HSE06 gives NaCu₃Se₂ (No. 13) a formation energy from the elements of -0.48 eV per atom.
r2SCAN predicts that NaV₂Br₂Cl₄ (No. 34) has a formation energy from the elements of -1.57 eV per atom.
r2SCAN predicts that Y2Co3Si8 (I4mm) has a formation energy from the elements of -0.52 eV per atom.
r2SCAN+rVV10 gives CdTlAs (Pnma) a formation energy from the elements of -0.13 eV per atom.
r2SCAN predicts that Rb₂Zr₄O₉ (No. 160) has a formation energy from the elements of -3.28 eV per atom.
r2SCAN predicts that MnVO(AsO₄) (No. 15) has a formation energy from the elements of -1.94 eV per atom.
r2SCAN+U predicts that Ba₂MnUO₆ (No. 225) has a formation energy from the elements of -3.20 eV per atom.
PBE predicts that LaGdSc₂O₆ (No. 26) has a formation energy from the elements of -3.50 eV per atom.
r2SCAN+rVV10 predicts that tellurium (No. 164) has a formation energy from the elements of 0.08 eV per atom. As measured, Te (amorphous) has a formation enthalpy of 2.7 kcal/mol (298 K).
PBE predicts that TiMo (No. 221) has a formation energy from the elements of -0.03 eV per atom.
HSE06 gives BaCuScSe₃ (No. 63) a formation energy from the elements of -1.72 eV per atom.
r2SCAN gives MnAl₂Te₄ (No. 121) a formation energy from the elements of -0.57 eV per atom.
r2SCAN+rVV10 predicts that 1T-palladium disulfide (No. 164) has a formation energy from the elements of -0.25 eV per atom. When PdS2 (Pbca) is measured, the formation enthalpy is -18.7 kcal/mol, or -0.27 eV/atom (298 K).
r2SCAN predicts that Re₄As₆S₃ (No. 160) has a formation energy from the elements of -0.35 eV per atom.
r2SCAN+U predicts that BaMn₅O₆ (No. 157) has a formation energy from the elements of -2.09 eV per atom.
r2SCAN+rVV10 gives Ba₃Ga₂O₅Cl₂ (No. 139) a formation energy from the elements of -2.68 eV per atom.